First-principles data

crystal  system  theory  remark  result
non-crystalline In–Ga–Zn oxide with [In]:[Ga]:[Zn] = 10:1:1  In atom (with a share of the trapped electrons; neighbours O at 2.10, 2.15 and 2.15 Å; nearest metal In at 2.74 Å; 2.76 Å from the defect) at interstitial H (charge -1; as a hydroxyl; nearest metals In at 2.6 Å, Zn at 2.6 Å, In at 2.7 Å, In at 2.8 Å and Zn at 2.9 Å)  HSE06 on r²SCAN geometries  such values missed their lab check, which had only other elements; a learned potential made the glass; it may ionize in a larger cell; metals trap two of the electrons, and in HSE06 such forms are almost never as stable as charge +1  quadrupole coupling C_Q of ¹¹⁵In 291 MHz; field-gradient asymmetry η 0.65
non-crystalline In–Ga–Zn oxide with [In]:[Ga]:[Zn] = 1:2:1  In atom (bonded to 6 O; to 5 O without the defect; 2.62 Å from the defect) at interstitial H (charge +1; as a hydroxyl; nearest metals Ga at 2.5 Å, Ga at 2.5 Å, In at 2.6 Å, Ga at 2.9 Å and Ga at 3.3 Å)  LAK on r²SCAN geometries  such values missed their lab check, which had only other elements; a learned potential made the glass  quadrupole coupling C_Q of ¹¹⁵In -175 MHz
a-InGaZnO4  In atom (bonded to 5 O at 2.09 to 2.24 Å), defect-free, melt-quenched sample 7  r2SCAN  such values missed their lab check, which had only other elements; a learned potential made the glass  quadrupole coupling C_Q of ¹¹⁵In -156 MHz; field-gradient asymmetry η 0.44
non-crystalline In–Ga–Zn oxide with [In]:[Ga]:[Zn] = 1:1:2  In atom (bonded to 6 O; 2.89 Å from the defect) at an O vacancy holding two H (charge +2; as one H on metal and a hydroxyl; the missing O was bonded to 1 In, 1 Ga and 2 Zn; nearest metals In at 2.0 Å, Zn at 2.2 Å, Zn at 2.4 Å, Ga at 2.6 Å and Zn at 3.5 Å)  LAK on r²SCAN geometries  such values missed their lab check, which had only other elements; a learned potential made the glass; includes a lasting rearrangement of the glass  quadrupole coupling C_Q of ¹¹⁵In 222 MHz
amorphous InGaO_x (In/Ga = 1/2)  In atom (bonded to 5 O; 2.18 Å from the defect) at an O vacancy (charge +2; the missing O was bonded to 4 In; nearest metals In at 2.0 Å, In at 2.2 Å, In at 2.5 Å, Ga at 3.2 Å and In at 3.5 Å)  HSE06 on r²SCAN geometries  such values missed their lab check, which had only other elements; a learned potential made the glass; includes a lasting rearrangement of the glass  quadrupole coupling C_Q of ¹¹⁵In -325 MHz
non-crystalline In–Ga–Zn oxide with [In]:[Ga]:[Zn] = 2:1:1  In atom (bonded to 6 O; to 5 O without the defect; 2.75 Å from the defect) at interstitial H (charge +1; as a hydroxyl; nearest metals In at 2.6 Å, In at 2.8 Å, In at 2.8 Å, In at 3.0 Å and Ga at 3.1 Å)  r2SCAN  such values missed their lab check, which had only other elements; a learned potential made the glass; the sign means little, as η is near 1  quadrupole coupling C_Q of ¹¹⁵In 308 MHz; field-gradient asymmetry η 0.96
amorphous InZnO_x (In/Zn = 1/2)  In atom (bonded to 5 O at 2.06 to 2.23 Å), defect-free, melt-quenched sample 2  r2SCAN  such values missed their lab check, which had only other elements; a learned potential made the glass  quadrupole coupling C_Q of ¹¹⁵In -113 MHz; field-gradient asymmetry η 0.56
amorphous In-Ga-Zn oxide (In:Ga:Zn = 3:2:1)  In atom (bonded to 6 O at 2.13 to 2.29 Å), defect-free, quenched sample 2  r2SCAN  such values missed their lab check, which had only other elements; a learned potential made the glass  quadrupole coupling C_Q of ¹¹⁵In 141 MHz; field-gradient asymmetry η 0.48
non-crystalline In–Ga–Zn oxide with [In]:[Ga]:[Zn] = 2:1:2  In atom (bonded to 6 O; 3.91 Å from the defect) at an O vacancy holding two H (charge +2; as one H on metal and a hydroxyl; the missing O was bonded to 3 In and 1 Ga; nearest metals Ga at 1.8 Å, In at 2.3 Å, In at 2.5 Å, In at 2.5 Å and Ga at 3.6 Å)  HSE06 on r²SCAN geometries  such values missed their lab check, which had only other elements; a learned potential made the glass  quadrupole coupling C_Q of ¹¹⁵In -136 MHz
amorphous In2O3  In atom (bonded to 6 O; 3.81 Å from the defect) at an O vacancy holding one H (charge -1; as H on metal; the missing O was bonded to 3 In; nearest metals In at 2.1 Å, In at 2.4 Å, In at 2.5 Å, In at 3.2 Å and In at 3.6 Å)  LAK on r²SCAN geometries  such values missed their lab check, which had only other elements; a learned potential made the glass; it may ionize in a larger cell; metals trap two of the electrons, and in HSE06 such forms are almost never as stable as charge +1; includes a lasting rearrangement of the glass; the sign means little, as η is near 1  quadrupole coupling C_Q of ¹¹⁵In -64 MHz
non-crystalline In–Ga–Zn oxide with [In]:[Ga]:[Zn] = 2:3:1  In atom (with a share of the trapped electrons; neighbours O at 2.10, 2.14, 2.25 and 2.41 Å; nearest metal Ga at 2.60 Å; 4.86 Å from the defect) at interstitial H (charge -1; as a hydroxyl; nearest metals Ga at 2.5 Å, In at 2.5 Å, Ga at 2.6 Å, Ga at 3.0 Å and Ga at 3.0 Å)  r2SCAN  such values missed their lab check, which had only other elements; a learned potential made the glass; it may ionize in a larger cell; metals trap two of the electrons, and in HSE06 such forms are almost never as stable as charge +1  quadrupole coupling C_Q of ¹¹⁵In -319 MHz; field-gradient asymmetry η 0.08
non-crystalline In–Ga–Zn oxide with [In]:[Ga]:[Zn] = 4:2:3  In atom (bonded to 6 O; to 5 O without the defect; 2.98 Å from the defect) at interstitial H (charge +1; as a hydroxyl; nearest metals Zn at 2.3 Å, In at 2.6 Å, In at 2.6 Å, Zn at 2.6 Å and In at 3.0 Å)  r2SCAN  such values missed their lab check, which had only other elements; a learned potential made the glass; the structure isn't a minimum in HSE06; includes a lasting rearrangement of the glass  quadrupole coupling C_Q of ¹¹⁵In 312 MHz; field-gradient asymmetry η 0.45
non-crystalline In–Ga–Zn oxide with [In]:[Ga]:[Zn] = 3:1:1  In atom (bonded to 6 O; to 7 O without the defect; 3.92 Å from the defect) at an O vacancy (charge +2; the missing O was bonded to 2 In and 2 Zn; nearest metals In at 2.0 Å, Zn at 2.3 Å, Zn at 2.3 Å, In at 3.0 Å and Zn at 3.4 Å)  LAK on r²SCAN geometries  such values missed their lab check, which had only other elements; a learned potential made the glass; includes a lasting rearrangement of the glass  quadrupole coupling C_Q of ¹¹⁵In 330 MHz
amorphous InZnO_x (In/Zn = 5/1)  In atom (bonded to 5 O at 2.08 to 2.26 Å), defect-free, melt-quenched sample 1  HSE06 on r²SCAN geometries  such values missed their lab check, which had only other elements; a learned potential made the glass  quadrupole coupling C_Q of ¹¹⁵In 316 MHz
amorphous InGaO_x (In/Ga = 1/5)  In atom (bonded to 5 O; to 6 O without the defect; 3.24 Å from the defect) at interstitial H (charge +1; as a hydroxyl; nearest metals Ga at 2.3 Å, Ga at 2.4 Å, Ga at 2.5 Å, In at 3.1 Å and In at 3.2 Å)  r2SCAN  such values missed their lab check, which had only other elements; a learned potential made the glass  quadrupole coupling C_Q of ¹¹⁵In 328 MHz; field-gradient asymmetry η 0.60
amorphous InGaO_x (In/Ga = 2/1)  In atom (neighbours O at 2.10, 2.21, 2.22, 2.22 and 2.33 Å; H at 1.88 Å; nearest metal Ga at 3.04 Å; 1.88 Å from the defect) at an O vacancy holding two H (charge 0; as two H on metals; the missing O was bonded to 3 In and 1 Ga; nearest metals Ga at 1.9 Å, In at 2.2 Å, In at 2.3 Å, In at 2.5 Å and In at 3.4 Å)  LAK on r²SCAN geometries  such values missed their lab check, which had only other elements; a learned potential made the glass  quadrupole coupling C_Q of ¹¹⁵In -111 MHz; field-gradient asymmetry η 0.61
non-crystalline In–Ga–Zn oxide with [In]:[Ga]:[Zn] = 3:1:2  In atom (bonded to 6 O; 3.46 Å from the defect) at interstitial H (charge -1; as H on metal; nearest metals Zn at 1.8 Å, In at 1.9 Å, Zn at 2.5 Å, In at 2.7 Å and Ga at 3.3 Å)  r2SCAN  such values missed their lab check, which had only other elements; a learned potential made the glass; usually not the lowest form at this charge; includes a lasting rearrangement of the glass; the sign means little, as η is near 1  quadrupole coupling C_Q of ¹¹⁵In -187 MHz; field-gradient asymmetry η 0.94
non-crystalline In–Ga–Zn oxide with [In]:[Ga]:[Zn] = 5:1:3  In atom (bonded to 5 O at 2.05 to 2.33 Å), defect-free, melt-quenched sample 3  r²SCAN with semicore states  such values missed their lab check, which had only other elements; a learned potential made the glass  quadrupole coupling C_Q of ¹¹⁵In -320 MHz
non-crystalline In–Ga–Zn oxide with [In]:[Ga]:[Zn] = 4:1:1  In atom (bonded to 5 O; 2.59 Å from the defect) at interstitial H (charge -1; as a hydroxyl; nearest metals Ga at 2.4 Å, In at 2.6 Å, In at 2.7 Å, In at 2.8 Å and In at 3.2 Å)  HSE06 on r²SCAN geometries  such values missed their lab check, which had only other elements; a learned potential made the glass; metals trap two of the electrons, and in HSE06 such forms are almost never as stable as charge +1; includes a lasting rearrangement of the glass  quadrupole coupling C_Q of ¹¹⁵In 298 MHz
non-crystalline In–Ga–Zn oxide with [In]:[Ga]:[Zn] = 1:3:2  In atom (with a share of the trapped electrons; neighbours O at 2.11, 2.19 and 2.33 Å; nearest metal Ga at 2.99 Å; 2.05 Å from the defect) at an O vacancy holding one H (charge -1; as H on metal; the missing O was bonded to 2 In and 1 Ga; nearest metals Ga at 1.8 Å, In at 1.8 Å, In at 2.0 Å, Ga at 3.2 Å and Ga at 3.2 Å)  LAK on r²SCAN geometries  such values missed their lab check, which had only other elements; a learned potential made the glass; it may ionize in a larger cell; metals trap two of the electrons, and in HSE06 such forms are almost never as stable as charge +1  quadrupole coupling C_Q of ¹¹⁵In -355 MHz; field-gradient asymmetry η 0.45
non-crystalline In–Ga–Zn oxide with [In]:[Ga]:[Zn] = 2:2:1  In atom (bonded to 4 O; 3.78 Å from the defect) at interstitial H (charge -1; as H on metal; nearest metals In at 1.7 Å, In at 3.1 Å, In at 3.2 Å, Ga at 3.4 Å and Ga at 3.5 Å)  r2SCAN  such values missed their lab check, which had only other elements; a learned potential made the glass; usually not the lowest form at this charge; includes a lasting rearrangement of the glass  quadrupole coupling C_Q of ¹¹⁵In 241 MHz; field-gradient asymmetry η 0.71
non-crystalline In–Ga–Zn oxide with [In]:[Ga]:[Zn] = 1:1:4  In atom (bonded to 5 O; 2.52 Å from the defect) at interstitial H (charge -1; as a hydroxyl; nearest metals Zn at 2.5 Å, In at 2.5 Å, Zn at 2.6 Å, Zn at 2.6 Å and In at 2.7 Å)  r2SCAN  such values missed their lab check, which had only other elements; a learned potential made the glass; it may ionize in a larger cell; metals trap two of the electrons, and in HSE06 such forms are almost never as stable as charge +1; includes a lasting rearrangement of the glass  quadrupole coupling C_Q of ¹¹⁵In -88 MHz; field-gradient asymmetry η 0.16
amorphous InZnO_x (In/Zn = 1/1)  In atom (bonded to 5 O; to 6 O without the defect; 2.57 Å from the defect) at an O vacancy (charge +2; the missing O was bonded to 3 In and 1 Zn; nearest metals Zn at 2.1 Å, In at 2.4 Å, In at 2.6 Å, In at 2.7 Å and Zn at 2.8 Å)  r2SCAN  such values missed their lab check, which had only other elements; a learned potential made the glass; the sign means little, as η is near 1  quadrupole coupling C_Q of ¹¹⁵In -153 MHz; field-gradient asymmetry η 0.97
amorphous In-Zn oxide (In:Zn = 1:5)  In atom (bonded to 5 O at 2.11 to 2.29 Å), defect-free, quenched sample 2  r2SCAN  such values missed their lab check, which had only other elements; a learned potential made the glass  quadrupole coupling C_Q of ¹¹⁵In 161 MHz; field-gradient asymmetry η 0.59